DFT results

- isolated neutral Fe–In atom pair, lowest electronic state found, spin-unrestricted: scalar-relativistic r2SCAN ⟨S²⟩(R = 1.3 Å) 1.04, ⟨S²⟩(R = 1.4 Å) 1.53, ⟨S²⟩(R = 1.5 Å) 3.99, ⟨S²⟩(R = 1.6 Å) 4.00, ⟨S²⟩(R = 1.8 Å) 4.09, ⟨S²⟩(R = 2 Å) 3.95